First-principles data

- cubic diamond (C), Ce substitutional, neutral charge state: r2SCAN + T-matrix and Boltzmann transport (remark: this method missed its lab check) lattice thermal conductivity at 300 K (1e17 defects/cm³) 2310 W/(m K), lattice thermal conductivity at 300 K (1e18 defects/cm³) 2130 W/(m K), lattice thermal conductivity at 300 K (1e19 defects/cm³) 1360 W/(m K), lattice thermal conductivity at 300 K (1e20 defects/cm³) 378 W/(m K)
- gas-phase dissociative electron attachment e⁻ + SiMe(SH) → SiMe⁻ + SH: B2GP-PLYP-D3(BJ)//ωB97X-D3(BJ) (remark: not checked against measurements) thermochemical threshold energy at 0 K 3.00 eV
- reaction CoCl(CO)(g) + e⁻ → Co(CO)⁻(g) + Cl(g): PBE0-D3(BJ)//ωB97X-D3(BJ) (remark: not checked against measurements) thermochemical threshold energy at 0 K 3.93 eV
- reaction N₂* → 2 N* on Si-terminated NbSi₂(101̄2): harmonic transition-state theory on rev-vdW-DF2 (remark: this method missed its lab check on barriers) log10 of the forward rate constant in s⁻¹ (200 °C) 5.7, log10 of the forward rate constant in s⁻¹ (300 °C) 6.7, log10 of the forward rate constant in s⁻¹ (400 °C) 7.4, log10 of the reaction probability per collision from the gas (300 °C) -5.1
- the gas-phase reaction SO2Cl2 → SOCl2 + O: a collision-limit estimate on r2SCAN-D4//PBE0-D3(BJ) (remark: not checked against measurements) log10 of an upper bound on the high-pressure rate constant in s⁻¹ (200 °C) -26.0, log10 of an upper bound on the high-pressure rate constant in s⁻¹ (300 °C) -18.3, log10 of an upper bound on the high-pressure rate constant in s⁻¹ (400 °C) -12.9
- metal-ferroelectric-metal stack of (001)-oriented P4mm KNbO₃ and Al(001) electrodes at zero bias, 16 cation planes thick, ending in NbO2 below and KO above, fcc Al strained to fit the film, abrupt single-domain model, polarized toward the top interface: spin-polarized r2SCAN+rVV10 on geometries relaxed without spin (remark: the same calculation in HSE06 missed its lab check; an electrode reconstructed; sensitive to the k-mesh; carriers spilled into the film in r2SCAN+rVV10, so barriers and fields reflect a pinned band edge, not the interface) electron barrier (interface that the polarization points away from) -0.42 eV, electron barrier (interface that the polarization points toward) -0.34 eV, hole barrier (interface that the polarization points away from) 2.39 eV, hole barrier (interface that the polarization points toward) 2.31 eV
- Y in place of Hf paired with a vacancy of O at the 180° domain wall on (010) in polar orthorhombic (Pca21) Hf0.5Zr0.5O2, with the tetragonal pattern kept and the polar layers in register, cations ordered in planes that alternate along c, charge +1, defect at (0, 0, 0) and (0.25, -0.25, 0.25) of the non-polar parent's cell, 3-fold O site, one defect per 53 Å² of wall, wall moving with oxygen staying in its cation tetrahedron: PBEsol on r2SCAN+rVV10 geometries (remark: not checked against measurements; the wall slides freely from some places; a well on the path isn't counted; uncorrected for its images' field, which can attract the wall) highest overall climb for the wall to pass the defect (easier direction) 0.575 eV, highest overall climb for the wall to pass the defect (harder direction) 0.665 eV
- H-terminated Si(110) except at the reaction site, reaction GeH3* → GeH* + H2(g) (elimination from an adsorbed fragment; the group's H leaves with one of its own H atoms) at two bonded surface atoms (Si-GeH3 and Si-H), 1.25 nm² supercell: r2SCAN+rVV10 (remark: not checked against measurements; the surface rearranged as it relaxed) reaction energy (to the separated products) 1.39 eV, reaction energy (to the adsorbed products, before desorption) 1.30 eV, desorption energy of the gaseous product 0.09 eV
- Pd5CdP in P4/mmm, r2SCAN structure: DFT-r2SCAN ballistic conductance per area (across the (001) plane) 0.516 ×10¹⁵ S/m², ballistic conductance per area (across the (100) plane) 0.413 ×10¹⁵ S/m², ballistic conductance per area (across the (110) plane) 0.450 ×10¹⁵ S/m², ballistic conductance per area (across the (101) plane) 0.468 ×10¹⁵ S/m², ballistic conductance per area (across the (111) plane) 0.469 ×10¹⁵ S/m²
- Hf₀.₅Zr₀.₅O₂ + 6.25 at.% Sc (cation basis), orthorhombic Pbca, antipolar, with 1.56% of O sites empty to balance the dopant charge, zero stress, one Hf₁₅Zr₁₅Sc₂O₆₃ special quasirandom structure (SQS): r2SCAN+rVV10 effective coordination number of Sc 6.3, mean bond length of Sc 2.141 Å, effective coordination number of Hf 6.8, mean bond length of Hf 2.131 Å, effective coordination number of Zr 6.7, mean bond length of Zr 2.144 Å
- GaN, Ti interstitial, charge +1, spin 3/2, about C3v symmetry, nucleus: Ga with 4 N at 1.92 to 1.95 Å, 4.08 Å from the atom with the most spin, mean of 3 alike: r2SCAN on HSE06 geometries (remark: the ground state is unsure; the isotropic part lacks core polarization; in a test radical the isotropic part was over 25% off the all-electron value) isotropic ⁶⁹Ga hyperfine coupling a -3.31 MHz, axial ⁶⁹Ga hyperfine coupling b (A∥ = a + 2b) -0.58 MHz
- one K atom on free-standing monolayer 1T-PtS2 with one S vacancy in the upper face: RPBE on r2SCAN+rVV10 geometries (remark: not checked against measurements) barrier to pass through the sheet from where it lands (from above) 5.13 eV, barrier to pass through the sheet from where it lands (from below) 4.95 eV
- amorphous InGaZnO4, O atom (bonded to 4 Zn; 3.04 Å from the defect) at interstitial H (charge +1; as a hydroxyl; nearest metals Zn at 2.4 Å, In at 2.7 Å, In at 2.9 Å, Zn at 2.9 Å and In at 2.9 Å): DFT-r2SCAN (remark: not checked against measurements; a learned potential made the glass; includes a lasting rearrangement of the glass; without the cell's charged background, about 0.2 eV higher per unit of positive charge; with the core hole its sign may differ) initial-state O 1s binding-energy shift (relative to its element's mean in the defect-free film) -0.10 eV, initial-state O 1s binding-energy shift (relative to the same atom without the defect) -0.24 eV
- gas-phase dissociative ionization e⁻ + SnCl3(StBu) → SnCl2(StBu)⁺ + Cl + 2 e⁻: B2GP-PLYP-D3(BJ)//ωB97X-D3(BJ) (remark: not checked against measurements) thermochemical threshold energy at 0 K 11.08 eV
- elementary step CH₃C(CH)NC* → CH₃CCH* + CN* on NiSi(111) with mixed Ni/Si termination: optB88-vdW//rev-vdW-DF2 (remark: the same calculation in rev-vdW-DF2 missed its lab check; the surface itself rearranges) activation barrier from the adsorbed reactant 0.68 eV
- Si–C acid hydrolysis by H₃O⁺(aq) in SiC or SiCO modeled as a Si(OH)₃-CH₂SiH₃ cluster, microsolvated by 6 additional H2O, c(etchant) = 1 mol/L, direct path without an adduct: B3LYP-D4/C-PCM (remark: this method missed its lab check; probably too high, as the hydronium must stay beside the bond) Gibbs energy rise at 25 °C (between the two points that set ωB97M-V's barrier) 151.4 kJ/mol
- Si₀.₅Ge₀.₅(100)-(2×1) with one H per dimer atom, etch step (*Ge)2(*SiH)GeH + H2O(g) + H2O(g) → (*Ge)2(*SiH)Ge(OH) + H2(g) + H2O(g) (H2O replacing H, with a second H2O as the proton's relay), 1.22 nm² supercell: ωB97M-V//r2SCAN+rVV10 (remark: not checked against measurements; one random arrangement of the alloy) co-adsorption energy of both molecules before reaction (negative if bound) -0.67 eV, reaction energy (from the separated reactants to the separated products) 0.10 eV, reaction energy (from the separated reactants to the adsorbed products, before desorption) -0.51 eV, desorption energy of both gaseous products 0.61 eV
- gaseous Sn(NH2)3⁻, singlet, anion of: triamidotin: ωB97X-D3(BJ) Sn-N distance (center to ligand) 2.129 Å, smallest N-Sn-N angle 92 degrees, largest N-Sn-N angle 93 degrees
- clean Cu(111) surface versus an a-SiO₂ surface with 4.1 OH groups per nm², initial uptake of methoxo(methyl)bis(methylcyclopentadienyl)hafnium after the inhibitor aniline (100 Pa; a layer with a one-molecule gap in each cell wherever it stays), p_precursor = 10 Pa: transition-state theory on optB88-vdW//r2SCAN+rVV10 (no better than guessing on published processes) (remark: r2SCAN+rVV10 missed its lab check on sticking probabilities; first steps on ideal surfaces, not a film's selectivity; one patch of a glass that a learned potential made; the limits are for a further step that takes 1 s or no time; the reference surface relaxed to a lower form; the slab has a lower form; this approach missed its lab check on selectivity; uptake on Cu(111) is rough) lower limit of log10 of the uptake rate on Cu(111) over that on SiO2 (150 °C) -10.3, lower limit of log10 of the uptake rate on Cu(111) over that on SiO2 (250 °C) -9.7, lower limit of log10 of the uptake rate on Cu(111) over that on SiO2 (350 °C) -9.2, upper limit of log10 of the uptake rate on Cu(111) over that on SiO2 (150 °C) -2.1, upper limit of log10 of the uptake rate on Cu(111) over that on SiO2 (250 °C) -3.1, upper limit of log10 of the uptake rate on Cu(111) over that on SiO2 (350 °C) -3.6
- gaseous Sb(SiH3), name: (silyl)antimony: PBE0-D3(BJ)//ωB97X-D3(BJ) (remark: the singlet is spin-contaminated, so the true gap is probably about twice this) electronic energy of the singlet relative to the triplet 0.29 eV
- gaseous TiCl4(NMe3), name: tetrachloro(trimethylamine)titanium: r2SCAN-D4//ωB97X-D3(BJ) (remark: not checked against measurements) vertical ionization energy 9.78 eV, adiabatic ionization energy (the cation is in loosely held pieces) 7.85 eV, vertical electron affinity 1.69 eV, adiabatic electron affinity 2.21 eV, anion vertical detachment energy 2.48 eV
- a-HfO₂ with an OH site density of 6.7 sites/nm², reaction O-H* + HfI4 → O-HfI3* + HI at a full inhibitor layer of bis(dimethylamino)dimethylsilane (bound by SiMe2(NMe2)2 + H* → SiC4H12N* + C2H7N; 1.7 per nm²), less one molecule per cell,, surface cell area 1.19 nm²: rev-vdW-DF2//r2SCAN+rVV10 (remark: not checked against measurements; from a constrained structure, not a true saddle; one patch of a glass that a learned potential made; the top may be a constrained point on the way into the layer) transition-state energy (relative to the separated reactants) -0.81 eV, shift of the transition-state energy by the inhibitor (inhibited less uninhibited surface, each at its best site) 0.92 eV
- H₂O* + F* → HF* + OH* on Al-terminated θ-CuAl₂(001): harmonic transition-state theory on r2SCAN+rVV10//rev-vdW-DF2 (remark: the same calculation in rev-vdW-DF2 missed its lab check on barriers; a lower minimum lies just before the saddle) log10 of the forward rate constant in s⁻¹ (200 °C, per site at unit coverages) 8.2, log10 of the forward rate constant in s⁻¹ (300 °C, per site at unit coverages) 9.2, log10 of the forward rate constant in s⁻¹ (400 °C, per site at unit coverages) 9.9
- a-InGaZnO (In:Ga:Zn = 1:3:2), O atom (of a hydroxyl; neighbours Ga at 1.90 Å (which has 4 O), Ga at 1.96 Å (4 O); H at 0.991 Å; 0.99 Å from the defect) at interstitial H (charge -1; as a hydroxyl; nearest metals Ga at 2.4 Å, Ga at 2.5 Å, Ga at 2.5 Å, Ga at 2.7 Å and In at 3.3 Å): HSE06 on r2SCAN geometries (remark: such values missed their lab check; a learned potential made the glass; it may ionize in a larger cell; metals trap two of the electrons, and in HSE06 such forms are almost never as stable as charge +1) quadrupole coupling C_Q of ¹⁷O 6.67 MHz, field-gradient asymmetry η 0.40
- gas-phase reaction RhCp(C4H6) → Rh(C4H6) + Cp, C4H6: butadiene: a collision-limit estimate on PBE0-D3(BJ) (remark: not checked against measurements) log10 of an upper bound on the high-pressure rate constant in s⁻¹ (200 °C) -25.8, log10 of an upper bound on the high-pressure rate constant in s⁻¹ (300 °C) -17.6, log10 of an upper bound on the high-pressure rate constant in s⁻¹ (400 °C) -11.9
- gas-phase dissociation ZrCl3(acac)⁻ → ZrCl2(acac) + Cl⁻, acac: acetylacetonato: ωB97M-V//ωB97X-D3(BJ) (remark: not checked against measurements) dissociation energy at 0 K 2.42 eV
- monoclinic Ga₂O₃, C-on-O substitution, charge +1, spin 1/2, on the O site with 3 Ga at a mean 1.87 Å, about Cs symmetry, nucleus: Ga with 5 O at 1.91 to 2.10 Å and 1 C at 2.27 Å, 2.27 Å from the atom with the most spin: r2SCAN on HSE06 geometries (remark: this charge is never the stable one; the isotropic part lacks core polarization; in a test radical the isotropic part was over 25% off the all-electron value) isotropic ⁶⁹Ga hyperfine coupling a 195 MHz, axial ⁶⁹Ga hyperfine coupling b (A∥ = a + 2b) 28.7 MHz
- one Zn atom on free-standing pristine monolayer h-BN, at the transition state for passing through: r2SCAN+rVV10 distance from the sheet's mid-plane 0.30 Å, Bader charge of Zn 1.12 e, Hirshfeld moment of Zn 0.00 μB, net spin moment 0 μB, shortest Zn-N distance 1.78 Å, deformation energy of the sheet 12.01 eV
- gaseous MoCl(CO)4⁺, singlet, cation of: tetracarbonylchloromolybdenum: ωB97X-D3(BJ) (remark: a ground state's spin is unsure) Hirshfeld charge on the Mo atom 0.58 e, Hirshfeld charge on the Cl atom -0.08 e, least positive Hirshfeld charge on one carbonyl ligand 0.12 e, most positive Hirshfeld charge on one carbonyl ligand 0.14 e
- H interstitial near the m-HfO₂(001)/a-SiO₂ interface, at a depth of 4.7 Å from interface 1 in m-HfO₂, coordination 1 O at q = +1, 3 Hf at q = -1: DFT-r2SCAN (remark: one site in one model; the H stays a proton, with its electrons on the stack's own atoms; the same calculation in HSE06 missed its lab check) effective correlation energy U (charge 0) -2.51 eV
- β-Si₃N₄(0001) surface terminated with 6.0 NH₂ and 6.0 NH per nm², band of the rock of NH2 bonded to Si (the lower in wavenumber of 2 such; one mode per cell) at the reacting site after the step N-H* + HfCp(NMe2)3 → N-Hf(C5H5)(NMe2)2* + HNMe2, 1.5 nm² surface cell: r2SCAN+rVV10 (remark: not checked against measurements; the product may have lower forms; less sure, as it couples to atoms that were held) infrared intensity (per cell, field normal to the surface) 5.1 km/mol
- cubic Sc2O3 in Ia-3, interstitial F: DFT-HSE06 (remark: the guest may have taken a host atom's site) distance from the F atom to its nearest neighbour, Sc (charge +3) 2.12 Å, distance from the F atom to its nearest neighbour, Sc (charge +2) 2.20 Å, distance from the F atom to its nearest neighbour, Sc (charge +1) 2.21 Å